Simulation summary

Calculations on a two-dimensional (2D) nanosheet of trigonal HfSnPtS6 [P312] (4 monolayers) with r2SCAN+rVV10 yield a mean distance to the nearest neighbour of 2.440 Å.
With PBEsol, we obtain for Te substituting for Ge in In2Ge2O7 [Fd-3m] (1 in 8) a substitution energy of 3.27 eV.
Calculations on a neutral vacant arsenic site (site 3 of 3) in monoclinic ordered InP0.125As0.375Sb0.5 [Pm] (relative to the pure elements, supercell of 32 atoms) with PBEsol yield a defect formation energy of 2.09 eV.
Calculations on Gd substituting for Ti in anti-CdI2-type Ti2O [P-3m1] (1 in 18) with PBEsol yield a lattice constant a of 2.994 Å, a lattice constant c of 4.767 Å, a mean distance from the doped site to its 3 nearest neighbours of 2.260 Å and a change in volume per atom of 3.702 %.
Calculations on sulfur replacing chlorine in a sheet of MnSn2O2Cl2 (site fraction 1/10) with r²SCAN (remark: not the ground state; doubtful) yield a work function of 5.02 eV.
Calculations on a (010)-oriented surface of orthorhombic magnesium ditelluride (MgTe2) [Pnnm] (17.6 Å thick layer) with HSE06 yield a surface energy of 0.29 J/m².
With PBEsol, we obtain for neutral interstitial tin in tetragonal SnSi4CGe4 [I-4m2] (simulation box of 50 atoms) a density of states within about 0.4 eV of the Fermi level of 0.236 states/eV per atom.
With optPBE-vdW, we obtain for orthorhombic HfPdAu2 [Pmmn] a density of states within about 0.4 eV of the Fermi level of 0.415 states/eV per atom.
With PBEsol, we obtain for Cs2TaCl4I2 [I4/mmm] (remark: doubtful: a missing or small moment may come from starting with too little spin, or none) a density of states within about 0.4 eV of the Fermi level of 0.760 states/eV per atom.
Calculations on a (11-20)-oriented surface of rhombohedral FeCoNi3 [R3m] (7.4 Å thick layer) with PET-OMat-S (machine-learned potential) yield a surface energy of 2.41 J/m².
With r²SCAN, we obtain for a neutral arsenic antisite on the cadmium site in tetragonal CdPbAs2 [I-42d] (simulation box of 32 atoms) a mean outward shift of the defect site's first shell of neighbours of -0.133 Å and a largest shift of a host atom of 0.151 Å.
With PBEsol, we obtain for trigonal CdGeTeO6 [P312] a shear modulus (Hill average) of 55.14 GPa, a Young's modulus (Hill average) of 145.0 GPa, an elastic constant C11 of 284.5 GPa, an elastic constant C12 of 136.0 GPa and an elastic constant C13 of 70.99 GPa.
Calculations on a (100)-oriented surface of orthorhombic HfCoSi2 [Cmcm] (9.3 Å thick layer) with r2SCAN+rVV10 yield a surface energy of 2.22 J/m².
With r²SCAN, we obtain for orthorhombic Co2WSi2 [Fmmm] a volume of 12.1 Å³ per atom.
Calculations on a (11-20)-oriented surface of trigonal KIrS2 [P-3m1] (7.3 Å thick layer) with PBEsol yield a calculated band gap of 0.41 eV.
With vdW-DF3-opt2, we obtain for a neutral Se vacancy (site 4 of 4) in Pt5Se8Te2 [P-3m1] (45-atom cell, from the pure elements) (remark: doubtful: it includes the strain energy of another functional's geometry) a defect formation energy of 1.87 eV.